Simulation summary

According to LDA, a HfSi₄V(010) slab (Amm2, no. 38) (film thickness 7.1 Å) (remark: doubtful: it includes the strain energy of another functional's geometry) has a surface energy σ of 1.97 J m-2. According to SevenNet-0 (machine-learned potential), a MnSb(112̄0) slab (P6₃/mmc, no. 194) (film thickness 8.0 Å) has a surface energy σ of 0.88 J m-2. At the PBEsol level, an O₂Sn(010) slab (Pbca, no. 61) (film thickness 14.5 Å) shows a surface energy σ of 1.38 J m-2. According to LDA, a CrPTi(101̄0) slab (P6̄2m, no. 189) (film thickness 16.5 Å) (remark: doubtful: it includes the strain energy of another functional's geometry) has a surface energy σ of 3.05 J m-2. At the MACE-MPA-0 (machine-learned potential) level, the (11-20) surface of AgAl (P-6m2) (5.9 Å film) shows a surface energy σ of 0.79 J m-2. According to r²SCAN+rVV10, a GeN₂OSi(100) slab (P2₁, no. 4) (film thickness 4.8 Å) (remark: doubtful: it includes the strain energy of another functional's geometry) has a surface energy σ of 1.89 J m-2. According to LDA, the (100) surface of beta-tin-type InSb (I-4m2) (14.5 Å film) has a surface energy σ of 0.59 J m-2. According to PET-OMAD-S+D3(BJ) (machine-learned potential), a Bi₂CdK₂Zn(112̄0) slab (P6̄m2, no. 187) (film thickness 7.2 Å) has a surface energy σ of 0.59 J m-2. At the r2SCAN level, a CuO(101) slab (P4₂/mmc, no. 131) (film thickness 7.7 Å) shows a surface energy σ of 0.81 J m-2. According to WC, an AgInTe₂(112̄0) slab (R3m, no. 160) (film thickness 4.7 Å) has a surface energy σ of 0.22 J m-2. According to r2SCAN, the (010) surface of In3NPAs (Cm) (6.1 Å film) has a surface energy σ of 0.75 J m-2. According to PBE, a B₂CNi₂Y(100) slab (I4/mmm, no. 139) (film thickness 7.1 Å) has a surface energy σ of 2.13 J m-2. According to PBE, the (11-20) surface of CsNaF2 (R-3m) (9.5 Å film) has a surface energy σ of 0.15 J m-2. According to LDA (VWN), the (110) surface of RuNiAl2 (P4/mmm) (10.5 Å film) (remark: doubtful: it includes the strain energy of another functional's geometry) has a surface energy σ of 2.32 J m-2. As measured, CNb (Fm-3m) has a mean surface energy of 2.35 J/m². At the RPBE level, a cubic CNb(001) slab (film thickness 17.9 Å) (remark: doubtful: it includes the strain energy of another functional's geometry) shows a surface energy σ of 1.19 J m-2. According to SevenNet-0 (machine-learned potential), the (010) surface of SnSiO4 (Cmmm) (9.7 Å film) has a surface energy σ of 1.14 J m-2.